Within r²SCAN, neutral Vac_{Ba} in orthorhombic BaO9Ti4 (space group Pmmn) (under barium-rich conditions) is found to have a change of net moment of 0.0 μB.
The (112) surface of LaMg2AuGa (space group I4mm) (ending in Ga over LaMg2) was studied in r²SCAN, where its work function equals 3.88 eV.
Within r²SCAN, the (100) surface of LaYV2O8 (space group I-4m2) (ending in 2 O over LaYV2O4, from the bulk band edges) is found to have an ionization potential of 7.75 eV.
A neutral O vacancy in La2O2Te (space group I4/mmm) (O-rich) was studied in r²SCAN, where its unrelaxed formation energy equals 6.90 eV and its change of net moment equals 0.0 μB.
Pb_{Bi} in monoclinic BiSb7Te12 (space group C2/m) (optimal growth conditions for forming the defect) was studied in r²SCAN+rVV10 with HSE06 band edges, where its formation energy with Fermi level in mid gap equals -0.24 eV.
Within HSE06, Mg_{i} in cubic O3Sc2 (remark: further charges may be stable) is found to have a transition level above valence band (+2/+1) of 4.82 eV, a transition level below conduction band (+2/+1) of 0.90 eV, a transition level above valence band (+1/0) of 5.14 eV and a transition level below conduction band (+1/0) of 0.58 eV.
The dilute limit of Se doping in B2 AlNi was studied in r²SCAN (remark: it replaces Al; with a chemical potential of -1.14 eV for the replaced atom), where its heat of solution from its element equals 1.66 eV.
The (010) surface plane of orthorhombic In3SbTe2 (space group Immm) (terminated by In3SbTe2 over In3SbTe2) was studied in r²SCAN+rVV10, where its work function equals 4.35 eV.
The (110) surface of MgTiIrAl (space group F-43m) (ending in MgTiIrAl over MgTiIrAl) was studied in r²SCAN, where its work function equals 4.13 eV.
H_{i} in orthorhombic Ba2Sb2Zn (space group Ibam) (optimal growth conditions for forming the defect) was studied in r²SCAN+rVV10 with HSE06 band edges, where its formation energy with Fermi level at valence band top (charge +1) equals 1.08 eV and its formation energy with Fermi level at valence band top (charge -1) equals 1.67 eV.
Within r²SCAN with HSE06 band edges, In_{Cd} in cubic Al6Cd4MoO16 (space group I-43m) is found to have a transition level above valence band (+1/0) of 3.92 eV, a transition level below conduction band (+1/0) of 0.82 eV, a transition level above valence band (0/-1) of 4.38 eV and a transition level below conduction band (0/-1) of 0.37 eV.
monoclinic MnO6ReSr2 (space group P21/c) was studied in r²SCAN, where its states at Fermi level with spin-orbit coupling equals 0.22 per eV per atom.